{"compound": "a single Y adatom on Mo(110)", "method": "r2SCAN+rVV10", "remark": "this method missed its lab check on metal adatoms", "energy of adsorption from the free atom (negative for stable adsorption) [eV]": -5.169}
{"compound": "amorphous InGaZnO4 (cooled at 3 K/ps)", "system": "O atom (neighbours Ga at 1.87 Å (which has 3 O), Ga at 1.89 Å (4 O), Zn at 2.05 Å (4 O); 2.21 Å from the defect) at an O vacancy holding one H (charge -1; as H on metal; the missing O was bonded to 1 In, 1 Ga and 1 Zn; nearest metals Zn at 1.7 Å, In at 2.0 Å, Ga at 2.6 Å, Ga at 3.4 Å and Ga at 3.6 Å)", "method": "LAK on r2SCAN geometries", "remark": "such values missed their lab check; a learned potential made the glass; metals trap two of the electrons, and in HSE06 such forms are almost never as stable as charge +1", "¹⁷O quadrupolar coupling constant C_Q [MHz]": 4.98, "EFG asymmetry parameter η": 0.42}
{"compound": "amorphous phase of In-Ga-Zn-O with 2:3:1 cation stoichiometry", "system": "O atom (bonded to 2 Ga and 1 Zn; 2.99 Å from the defect) at an O vacancy holding one H (charge +1; as H on metal; the missing O was bonded to 3 In; nearest metals In at 2.0 Å, In at 2.1 Å, In at 2.4 Å, Ga at 3.1 Å and Zn at 3.3 Å)", "method": "LAK on r2SCAN geometries", "remark": "such values missed their lab check; a learned potential made the glass", "¹⁷O quadrupolar coupling constant C_Q [MHz]": 5.59}
{"compound": "O at the Σ3 (112)[1-10] symmetric tilt grain boundary in bcc Ta", "system": "one solute atom per 0.80 nm²", "method": "r2SCAN meta-GGA", "remark": "only its sign was checked against measurements; the host has moments that may be an artifact", "ΔW_sep per solute atom (Rice-Wang), solute at the most stable site of either fracture surface, negative for embrittlement [eV]": -0.93, "ΔW_sep (solute at its lowest-energy fracture-surface site) [J/m^2]": -0.19}
{"compound": "Si(111), with one OH on each top Si atom", "system": "ordered monolayer of the aminosilane C12H29NSi (O-H* + R-SiMe2(NMe2) → O-SiMe2R* + HNMe2, R = octyl), areal density 2.23 nm⁻², 2-molecule supercell", "method": "r2SCAN+rVV10 on rev-vdW-DF2 geometries", "remark": "not checked against measurements", "ΔE_rxn per molecule (vs uncoated surface + gas, negative if favourable) [eV]": -1.27}
{"compound": "bare Pt(111)", "system": "Si atom (in C6H14NSi; bonded to N, and to 3 Pt of the surface) of reacted SiH3(NiPr2) (split into C6H14NSi (on Pt) and 3 × H (on Pt)), coverage 0.94 per nm²", "method": "PBEsol ΔSCF on r2SCAN+rVV10 geometries", "remark": "not checked against measurements; other products may be lower", "vacuum-referenced Si 2p3/2 BE shift (adsorbate-free substrate's work function added) from the gas-phase SiH3(NiPr2) value for Si with bonds to 3 H and N [eV]": -0.72}
{"compound": "amorphous Ga-Zn oxide (Ga:Zn = 2:1)", "system": "O atom (bonded to 2 Ga and 1 Zn; 2.72 Å from the defect) at an O vacancy holding one H (charge -1; as H on metal; the missing O was bonded to 2 Ga and 2 Zn; nearest metals Ga at 1.8 Å, Zn at 2.1 Å, Zn at 2.1 Å, Ga at 2.4 Å and Ga at 3.3 Å)", "method": "r2SCAN meta-GGA", "remark": "such values missed their lab check; a learned potential made the glass; metals trap two of the electrons; includes a lasting rearrangement of the glass", "¹⁷O quadrupolar coupling constant C_Q [MHz]": 5.15, "EFG asymmetry parameter η": 0.40}
{"compound": "the aqueous cleavage of the Si-Si bond of Si(SiH3)(OH)2-SiH3 (a cluster model of silicon) by HF", "system": "6 further explicit waters, etchant at 1 mol/L, associative path", "method": "r2SCAN-D4/SMD//B3LYP-D4", "remark": "this method missed its lab check; no saddle was found, so a constrained structure stands in for it", "ΔG‡ of TS2 (Si–Si scission, 25 °C) measured from the separated reactants [kJ mol⁻¹]": 62.9}
{"compound": "Al(CH3)2 adsorbed on an aluminum-terminated Al3Ta(110) slab precovered with 17.9 tantalum atoms per nm²", "system": "surface cell area 1.4 nm²", "method": "rev-vdW-DF2", "remark": "this method missed its lab check on clean surfaces", "formation energy relative to Al(s), CH4(g) and H2(g) [eV]": -1.29, "ΔΔE_ads vs. clean surface (positive = weaker binding) [eV]": -1.96}
{"compound": "Si–O scission in Si(OH)F2-OH by HF2⁻(aq)", "system": "3 added explicit waters, c(etchant) = 1 mol/L, along the associative path", "method": "ωB97M-V/C-PCM//B3LYP-D4", "remark": "this method missed its lab check; the change with temperature is unreliable", "per-bond log10 TST rate (rate in s⁻¹) for 1 M etchant at T = 80 °C": 8.2}
{"compound": "ZrSiO4", "space_group": "I41/amd, #141", "system": "vacancy-fluorine pair (VSi–FO), charge 0, spin 1/2, about Cs symmetry, nucleus: Si with 4 O at 1.62 to 1.63 Å, 3.38 Å from the atom with the most spin", "method": "HSE06 hybrid DFT", "remark": "the isotropic part lacks core polarization", "²⁹Si principal hyperfine coupling constant (smallest in magnitude) [MHz]": 0.52, "intermediate-magnitude principal value of the ²⁹Si hyperfine tensor [MHz]": -0.57, "²⁹Si principal hyperfine coupling constant of largest magnitude [MHz]": 0.63}
{"compound": "the reaction SiH3CH3* → CH3* + SiH3* on Si-terminated TaSi2(10-12) precovered with 17.7 Ta per nm²", "system": "1.53 nm² cell", "method": "optB88-vdW//rev-vdW-DF2", "remark": "the same calculation in rev-vdW-DF2 missed its lab check on clean surfaces' barriers; the layer has a lower arrangement that the search missed; the barrier may be too high, as the path starts above the reactants' lowest state", "saddle-point energy with respect to the gaseous reactant [eV]": -2.01}
{"compound": "WSi2", "space_group": "I4/mmm", "system": "dissolved Fe, rich limits set by the pure elements or spontaneous vacancies, ignoring other compounds", "method": "PBEsol on r2SCAN geometries", "remark": "the same calculation in r2SCAN missed its lab check; may not be converged with the cell's size; this route is in doubt", "equilibrium E_a for W-vacancy-assisted diffusion from the ground-state site, W-rich [eV]": 9.78, "activation energy for W-vacancy-mediated diffusion at equilibrium under Si-rich conditions, referenced to the most stable site [eV]": 8.44}
{"compound": "Y/V co-substituted ZrO2 (monoclinic, P21/c) with cation fractions of 6.25% and 6.25%, respectively", "system": "0 GPa, Zr28Y2V2O64 quasirandom supercell, single configuration", "method": "DFT-LDA", "remark": "not checked against measurements", "mean electronic dielectric constant": 5.52}
{"compound": "N on O's site with added H near the interface of amorphous SiO2 on β-Ga2O3(-201)", "system": "3.1 Å into the β-Ga2O3 from interface 1", "method": "HSE06 hybrid DFT", "remark": "one site in one model; the passivant doesn't stay bonded at the defect; not checked against measurements", "binding energy (positive if bound) relative to interstitial H 5.2 Å into the β-Ga2O3 (Fermi level at the VBM of β-Ga2O3) [eV]": -0.20}
{"compound": "a shorted capacitor of polar (Pca21) Hf0.5Zr0.5O2 (001) between RuAl(110) electrodes", "system": "8 cation planes thick, ordered alloy, CsCl-type RuAl strained to fit the film, abrupt single-domain model, polarization counted from cubic fluorite, with 1/2 O added and 1/2 H added for each outermost cation at its top interface, polarized away from the top interface", "method": "PBEsol on r2SCAN+rVV10 geometries", "remark": "not checked against measurements", "electron barrier shift ΔΦ_e at the upper interface (nonstoichiometric minus stoichiometric) [eV]": 0.00}
{"compound": "bilayer In2S3 in the α-In2Se3 structure with oppositely polarized layers (octahedral sides inward, AbBcA BaCcB stacking)", "system": "biaxial strain ε = +2%, site order: bottom to top, uppercase = anion", "method": "HSE06-D3(BJ) on r2SCAN+rVV10 geometries", "remark": "not checked against measurements", "ΔV (top vacuum − bottom vacuum) [mV]": -21.3}
{"compound": "nitrogen solute at the Σ5 (310)[001] coincidence-site-lattice symmetric tilt boundary in bcc tungsten", "system": "0.79 nm² per solute atom", "method": "r2SCAN meta-GGA", "remark": "only its sign was checked against measurements", "ΔW_sep per solute atom (Rice-Wang), solute at the most stable site of either fracture surface, negative for embrittlement [eV]": -1.58, "ΔW_sep (solute at its lowest-energy fracture-surface site) [J/m^2]": -0.32}
{"compound": "C", "space_group": "Fd-3m, #227", "system": "hydrogen-magnesium pair (H_i–Mg_C), spin-polarized, total moment 2 μB at charge state +1 and 1 μB at charge state 0", "method": "r2SCAN meta-GGA", "remark": "from an extrapolated curve; such barriers missed their lab check, and real ones can be far lower", "hole capture barrier from Marcus theory (initial charge state 0) [eV]": 0.83}
{"compound": "isolated TiO2(101) slab of 4 cation layers cleaved from bulk anatase (I41/amd)", "system": "2×1 cell, on both faces each of 1 O replaced by 2 Cl, 39 Å² cell", "method": "LDA on r2SCAN+rVV10 geometries", "remark": "not checked against measurements; these methods wrongly put other TiO2 phases below rutile", "excess energy over bulk rutile (P42/mnm) and free HCl and H2O at 0 K [meV per cation]": 74.9, "energy of the parent bulk crystal relative to bulk rutile (P42/mnm) [meV per cation]": -35.8}
{"compound": "adsorbate-free GaAs(110)", "system": "reaction H2S(g) → SH* + H* (dissociative adsorption; SH goes to the Ga atom and H to the As atom) at two bonded surface atoms (bare Ga and bare As), 1.35 nm² surface cell", "method": "transition-state theory on r2SCAN+rVV10", "remark": "this method missed its lab check on barriers", "log10 r (r in s⁻¹ per free site), from the gas phase at 1 Torr and 400 °C": 1.3, "log10 r (r in s⁻¹ per free site), from the gas phase at 1 Torr and 550 °C": 1.6, "log10 r (r in s⁻¹ per free site), from the gas phase at 1 Torr and 700 °C": 1.7, "log10 k_ads→TS (k in s⁻¹) at 400 °C": 6.1, "log10 k_ads→TS (k in s⁻¹) at 550 °C": 7.4, "log10 k_ads→TS (k in s⁻¹) at 700 °C": 8.3}
{"compound": "α-Al2O3", "space_group": "R-3c, #167", "system": "cobalt replacing aluminum (CoAl), spin-3/2 center with charge -1 and roughly C3 symmetry", "method": "r2SCAN on HSE06 geometries", "total spin-up minus spin-down population of the Al atoms [electrons]": 0.01, "total spin-up minus spin-down population of the Co atoms [electrons]": 2.65, "total spin-up minus spin-down population of the O atoms [electrons]": 0.34}
{"compound": "clean InAs(110) surface", "system": "etch step COF2(g) → COF (on 1 As) + F (on 1 In) (COF2 breaking its C-F bond), 1.57 nm² surface cell", "method": "r2SCAN+rVV10", "remark": "not checked against measurements", "adsorption energy before reaction (negative if bound) [eV]": -0.50, "reaction energy from the separated reactants to the product [eV]": -1.00}
{"compound": "zincblende BP", "space_group": "F-43m, #216", "system": "fluorine replacing phosphorus (FP), q = -1, spin 1/2, with off-center relaxation of F, defects at 1×10²⁶ m⁻³, phonon-electron scattering omitted", "method": "r2SCAN + T-matrix and Boltzmann transport", "remark": "this method missed its lab check on dopants that give free carriers; leaves out scattering by the defect's spin or reorientation", "suppression of the phonon thermal conductivity at 300 K [%]": 68, "extra thermal resistivity at T = 300 K [m K/kW]": 4.4}
{"compound": "anatase TiO2:H (I41/amd) with H_O on 3.12% of O sites, 1.8×10²¹ cm⁻³", "system": "periodic dopants in charge state q = 0, undoped lattice parameters from r2SCAN, w/o SOC", "method": "TASK on r2SCAN geometries", "remark": "not checked against measurements", "E_F − E_C (undoped host with the same number of electrons in jellium) [eV]": 0.435}
{"compound": "Mg interstitial in a-TiB2", "system": "largest interstitial voids as initial sites, relaxed, arithmetic mean over sites", "method": "PBEsol on r2SCAN geometries", "remark": "the same calculation in r2SCAN missed its lab check; a learned potential made the glass; the glass settled further at some sites; other atoms move most in some hops; single hops understate the barrier to diffusion", "lowest single-hop migration barrier [eV]": 4.21}
{"compound": "wurtzite Zn0.67Mg0.33O with La on 8.33% of the cation sites and compensating vacancies on 4.17% of the cation sites", "system": "stress-free, one quasi-random Zn26Mg16La4O48 cell, uniform polarization reversal through the layered hexagonal structure", "method": "r2SCAN+rVV10", "remark": "includes an atom's hop to another site", "mean anion–cation relative displacement [angstrom]": 1.215, "average dynamical charge per anion along the switching path [e]": -2.01}
{"compound": "short-circuited Cu(111)/Hf0.5Zr0.5O2(001)/Cu(111) capacitor with a polar Pca2_1 film", "system": "8 cation planes thick, ordered alloy, fcc Cu strained to fit the film, abrupt single-domain model, polarization counted from cubic fluorite, polarized from bottom to top, with one O moved from the film's outermost layer into the electrode at the bottom interface, one per 79 Å², neutral cell, planes counted from the interface that the polarization points away from", "method": "r2SCAN+rVV10", "remark": "not checked against measurements; the moved atom left the layer that it was put in", "polar cation–anion off-centring along the film normal in cation layer 2 [angstrom]": 0.31, "polar cation–anion off-centring along the film normal in cation layer 3 [angstrom]": 0.31, "polar cation–anion off-centring along the film normal in cation layer 4 [angstrom]": 0.32, "polar cation–anion off-centring along the film normal in cation layer 5 [angstrom]": 0.32, "polar cation–anion off-centring along the film normal in cation layer 6 [angstrom]": 0.33, "polar cation–anion off-centring along the film normal in cation layer 7 [angstrom]": 0.36}
{"compound": "bixbyite Y2O3", "system": "oxygen-oxygen pair (O_i–O_i), charge -2, C1 symmetry, atom: the defect's O nearest to Y, with 4 Y and 6 O as neighbours", "method": "r2SCAN meta-GGA", "maximum eigenvalue of the atom's 3×3 on-site Hessian block (all other atoms frozen) [eV/Å²]": 16.5, "self-force constant along the middle principal axis with the rest of the lattice frozen [eV/Å²]": 15.0, "minimum principal value of the onsite force-constant tensor Φ_ii (all other atoms clamped) [eV/Å²]": 11.9}
{"compound": "pristine iridium (111) substrate", "system": "O atom (bonded to 3 Ir of the surface) of the adsorbed product of the step MoO2Cl2 → MoOCl2* + O*, surface coverage 0.98 nm⁻²", "method": "r2SCAN ΔSCF on r2SCAN+rVV10 geometries", "remark": "not checked against measurements; the product may have lower forms", "ΔBE(O 1s) vs. O bonded to Mo in MoO2Cl2(g) (adsorbate-free surface work function Φ added) [eV]": -2.73, "O 1s BE shift, initial-state part (adsorbate-free surface WF added, reference: O bonded to Mo in gas-phase MoO2Cl2) [eV]": 0.79, "O 1s BE shift due to final-state effects, referenced to O bound to Mo in MoO2Cl2 vapor (WF of the adsorbate-free surface added to the BE) [eV]": -3.52}
{"compound": "VN", "space_group": "P-6m2, #187", "system": "vacancy-assisted iron migration, N-site species + V_N pair, chemical-potential range cut off by elemental precipitation or spontaneous vacancies, stability against other compounds not imposed", "method": "PBEsol on r2SCAN geometries", "remark": "the same calculation in r2SCAN missed its lab check; an upper bound; diffusion in real samples may be far faster", "Q with thermal equilibrium vacancies (V-rich limit) [eV]": 3.02, "Q with thermal equilibrium vacancies (N-rich limit) [eV]": 5.77}
{"compound": "amorphous oxide of In and Zn in the atomic ratio 2:1", "system": "O atom (bonded to 3 In and 1 Zn; 3.69 Å from the defect) at interstitial H (charge -1; as H on metal; nearest metals In at 1.8 Å, In at 2.1 Å, In at 2.4 Å, Zn at 3.0 Å and Zn at 3.1 Å)", "method": "HSE06 on r2SCAN geometries", "remark": "such values missed their lab check; a learned potential made the glass; usually not the lowest form at this charge", "¹⁷O quadrupolar coupling constant C_Q [MHz]": 4.30}